Computed values

According to r2SCAN meta-GGA, Mg₁₅Sc in P6̄m2, #187 has a hyperbolic spectral bandwidth Δ(ħω) of 0.00 eV and a mean imaginary dielectric constant ε₂ due to interband transitions at wavelengths of 800 to 2500 nm of 83.